[HSE06 hybrid DFT] quartz-type GeO₂, Auᵢ defect, most stable configuration on the diffusion path (remark: a rival form or path lies close; not checked against measurements): relaxation volume (charge +1, Fermi level at the valence band top) = 19.3 Å³, relaxation volume (charge +1, Fermi level at the conduction band bottom) = 28.2 Å³
[rev-vdW-DF2] Si (001) (2×1 phase, H-capped elsewhere), band of the Si-Cl stretch of Cl bonded to Si (one mode per cell) at the reacting site after the step BCl3(g) → BCl2* + Cl* (at the two atoms of one dimer (bare Si and bare Si)), slab model with a cell area of 2.4 nm² (remark: the product may have lower forms): mean length of the stretching bonds = 2.102 Å
[RPBE//rev-vdW-DF2] SiH₃CH₃ on Si-terminated C54 TiSi₂(111) with preadsorbed CH₃CH(CH₃)O (4.4 nm⁻²), periodic surface cell of 1.36 square nanometres (remark: the same calculation in rev-vdW-DF2 missed its lab check on clean surfaces; the surface itself rearranges; the layer rearranges into a lower form than its reference; an adsorbed state may be short-lived; the search may have missed a lower arrangement of the layer): adsorption energy (negative if bound) = 0.11 eV
[HSE06 ΔSCF on r2SCAN geometries] amorphous In-Ga oxide (In:Ga = 2:1), O atom (of a hydroxyl; neighbours In at 2.15 Å (which has 5 O), In at 2.30 Å (7 O), In at 2.56 Å (7 O); H at 0.967 Å; 0.97 Å from the defect) at interstitial H (charge -1; as a hydroxyl; nearest metals In at 2.6 Å, In at 2.6 Å, Ga at 2.8 Å, Ga at 2.9 Å and In at 2.9 Å) (remark: a learned potential made the glass; it may ionize in a larger cell; metals trap two of the electrons, and in HSE06 such forms are almost never as stable as charge +1; includes a lasting rearrangement of the glass; without the cell's charged background, about 0.2 eV higher per unit of positive charge): core-level O 1s binding-energy shift (relative to its element's mean in the defect-free film) = 0.61 eV
[ωB97M-V//r2SCAN+rVV10] SrF₂(111) surface, reaction Sr(dmae)* + F* → Sr vacancy + SrF(dmae)(g) (dmae = 2-dimethylaminoethoxide) at a top Sr atom (originally bonded to 7 F), in-plane supercell area: 1.29 nm2 (remark: not checked against measurements): desorption energy of the etch product = 6.82 eV
[r2SCAN+rVV10] free-standing (111) slab of monoclinic (P21/c) HfO₂ with 6 cation layers, bare, doped with 2 N for O and 1 O vacancy per 49 Å² cell, dopants in the outermost cation layer (remark: this method missed its lab check): segregation energy from the film's middle (negative if favorable) = -0.643 eV per N
[r2SCAN+rVV10 with HSE06 band edges] alpha-Bi₂Se₃, C_Bi defect, growth conditions chosen to minimise the dopant's formation energy, chemical potentials of 0 eV (C) and -1.09 eV (Bi) referenced to the elements (remark: not checked against measurements): formation energy with Fermi level at valence band top (charge +1) = 2.75 eV, formation energy with Fermi level in mid gap = 3.16 eV
[HSE06 on r2SCAN geometries] amorphous In-Ga-Zn oxide (In:Ga:Zn = 2:1:3), O atom (bonded to 1 In and 2 Zn; 2.97 Å from the defect) at interstitial H (charge +1; as a hydroxyl; nearest metals Zn at 2.4 Å, In at 2.7 Å, In at 2.7 Å, Zn at 2.9 Å and Zn at 3.0 Å) (remark: such values missed their lab check; a learned potential made the glass): quadrupole coupling C_Q of ¹⁷O = 5.17 MHz
[PBE0-D3(BJ)//ωB97X-D3(BJ)] gas-phase abstraction Mo(PhEt)2 + OH → Mo(cyclo[C(CH2CH2)CHCHCHCHCH])(PhEt) + H2O, PhEt: ethylbenzene (remark: the same calculation in ωB97M-V missed its lab check on transition metals' reaction enthalpies): reaction enthalpy at 298 K = -68.7 kJ/mol
[HISS] near-interfacial C_i defect in the SiO₂-on-4H-SiC(11̄00) structure, 0.6 Å past interface 2 into the amorphous SiO₂, for q = +2 bound to 1 O + 1 Si, for q = -2 bound to 3 Si (remark: one site in one model; includes a wider rearrangement of the stack; the same calculation in HSE06 missed its lab check): transition level above valence band of 4H-SiC (0/-1) = 3.18 eV
[binary-encounter-Bethe (BEB) theory on G0W0 levels//ωB97X-D3(BJ)] gaseous AlMe(OMe)2, name: dimethoxo(methyl)aluminium (remark: not checked against measurements): total electron-impact ionization cross section at 100 eV = 15.3 Å², total electron-impact ionization cross section at 200 eV = 12.3 Å², total electron-impact ionization cross section at 500 eV = 7.30 Å², total electron-impact ionization cross section at 1000 eV = 4.44 Å²
[binary-encounter-Bethe (BEB) theory on G0W0 levels//ωB97X-D3(BJ)] gaseous Hf(SiCl3)Cl3, name: trichloro(trichlorosilyl)hafnium (remark: not checked against measurements): total electron-impact ionization cross section at 12 eV = 0.331 Å², total electron-impact ionization cross section at 15 eV = 3.47 Å², total electron-impact ionization cross section at 20 eV = 10.4 Å², total electron-impact ionization cross section at 30 eV = 19.2 Å², total electron-impact ionization cross section at 50 eV = 25.8 Å², total electron-impact ionization cross section at 70 eV = 26.8 Å²
[r2SCAN with half a core hole] amorphous indium gallium zinc oxide with an atomic ratio of In:Ga:Zn = 1:4:1, O atom (neighbours Ga at 1.90 Å (which has 4 O), Zn at 1.99 Å (5 O), Ga at 2.00 Å (3 O); 2.53 Å from the defect) at an O vacancy (charge 0; the missing O was bonded to 3 Ga; nearest metals Ga at 2.2 Å, Ga at 2.3 Å, Ga at 2.3 Å, Zn at 2.8 Å and Ga at 3.1 Å) (remark: such values missed their lab check; a learned potential made the glass; includes a lasting rearrangement of the glass): shift of the onset of the O K-edge absorption (relative to the same atom without the defect) = -1.37 eV, shift of the centroid of the O K-edge absorption (relative to the same atom without the defect) = -0.65 eV
[HSE06 hybrid DFT] zircon (ZrSiO₄), V_Zr-P_Si pair, lowest-energy structure taken separately for each charge (remark: not checked against measurements): transition level above valence band (-1/-3) = 1.82 eV, pressure coefficient of the transition level's height above the valence band (-1/-3) = 15 meV/GPa, pressure coefficient of the transition level's depth below the conduction band (-1/-3) = 12 meV/GPa
[r2SCAN+rVV10 on rev-vdW-DF2 geometries] 1H-NbS₂ monolayer, free-standing, with one top-side S point vacancy and one Sr atom (remark: not checked against measurements; noisy, as this method makes the sheet falsely magnetic): barrier to pass through the sheet from where it lands (from above) = 5.32 eV, barrier to pass through the sheet from where it lands (from below) = 5.34 eV
[r2SCAN-D4/SMD//B3LYP-D4] hydrated HF and H₃O⁺ cleaving the Ge-Ge bond of GeH(GeH₃)(OH)-GeH₃, a cluster model of Ge, 1 M pre-complexed etchant, +3 explicit H2O, associative route (remark: this method missed its lab check; the change with temperature is unreliable; ωB97M-V's barriers for Ge and SiGe are far above those from measured etch rates): log10 of the Eyring rate per bond in s⁻¹ (80 °C, 1 mol/L of preassociated etchant) = -9.8
[r2SCAN meta-GGA] monoclinic ordered Ga₀.₁₂₅Al₀.₈₇₅N (space group Cm, monoclinic), P_Ga defect, alloy with ordered site occupancies: Bader charge of the P atom (defect charge -2) = 0.44 e
[HSE06 on r2SCAN geometries] GaP (F-43m) with Sn on 6.25% of the Ga sites (1.5×10²¹ cm⁻³), periodic array of neutral dopants, at the undoped r2SCAN lattice, no spin-orbit coupling (remark: this method missed its lab check): optical effective mass (undoped host with as many electrons in rigid bands) = 0.411 m_e, unscreened plasma energy (undoped host with as many electrons in rigid bands) = 2.28 eV
[r2SCAN+rVV10] clean c-TaN(100) with a distorted structure, surface N atom (bonded to 4 Ta, and to Si of the adsorbate; 0.3 Å above the adsorbate-free surface's top heavy atom) beside reacted SiH3Cl (split into SiH2 (on N and Ta), H (on Ta) and Cl (on Ta)), adsorbed at a surface density of 0.65 × 10¹⁴ per cm² (remark: the thin slab distorts; the surface is metastable, as it has a lower form; other products may be lower): shortest bond length N-Ta = 2.21 Å, longest bond length N-Ta = 2.23 Å, bond length N-Si (to the adsorbate) = 1.79 Å
[LAK on r2SCAN geometries] Zn₂SnO₄ (P₄₁₂₂):Mo_Sn 12.5%, 1.5×10²¹ cm⁻³, neutral dopants in a periodic supercell, undoped r2SCAN lattice parameters, without SOC (remark: not checked against measurements): shift on doping of the lowest level into which the valence band edge splits (majority spin) = -0.130 eV, spectral weight of the lowest level into which the valence band edge splits (majority spin) = 16 %, shift on doping of the second-lowest level into which the valence band edge splits (majority spin) = 0.010 eV, spectral weight of the second-lowest level into which the valence band edge splits (majority spin) = 75 %
[rev-vdW-DF2] one Nb solute atom at a substitutional site 4.0 Å under the FM Ni(111) surface (remark: this method missed its lab check on pure metals): substitution energy (Nb taken from solid Nb, Ni returned to ferromagnetic solid Ni) = -0.75 eV
[rev-vdW-DF2 on r2SCAN+rVV10 geometries] amorphous Si4O5N2, reaction Si-O + HCl → Si-Cl + H-O of one molecule with one Si-O bond, at one 1.64 Å bond picked as typical, with the attacked Si bonded to 3 O and 1 N, and the leaving O to 2 Si at an angle of 117° to the bond (remark: the same calculation in r2SCAN+rVV10 missed its lab check on reaction energies; a learned potential made the glass): reaction energy (from the free gas and the empty glass, negative if favourable) = 1.25 eV
[r2SCAN with a full core hole] amorphous indium gallium oxide with an atomic In:Ga ratio of 3:1, O atom (neighbours In at 2.02 Å (which has 4 O), In at 2.10 Å (5 O), In at 2.12 Å (6 O); 3.16 Å from the defect) at an O vacancy (charge +2; the missing O was bonded to 2 In and 1 Ga; nearest metals Ga at 2.1 Å, In at 2.5 Å, In at 2.7 Å, In at 3.1 Å and In at 3.2 Å), broadening width 1 eV, energies corrected to reproduce the experimental peak in ZnO (remark: not checked against measurements; a learned potential made the glass): peak cross-section of the O K-edge absorption (1st of 4 peaks) = 0.79 Mb, peak cross-section of the O K-edge absorption (2nd of 4 peaks) = 0.75 Mb, peak cross-section of the O K-edge absorption (3rd of 4 peaks) = 0.80 Mb, peak cross-section of the O K-edge absorption (4th of 4 peaks) = 0.40 Mb
[HSE06 hybrid DFT] V_O–H complex near the interface of Al₂O₃ with As-terminated GaAs(001), 1.8 Å into amorphous Al₂O₃ from interface 1, the upper As-terminated GaAs(001) face against Al₂O₃ (remark: one site in one model; its depth differs with its charge): net spin moment (charge state 0) = 1 μB, length of the H atom's shortest bond, to Al (charge state 0) = 1.833 Å, intrinsic atomic orbital (IAO) charge of the H atom (charge state 0) = -0.23 e, largest Hirshfeld spin of one atom, on Al (charge state 0) = 0.27 μB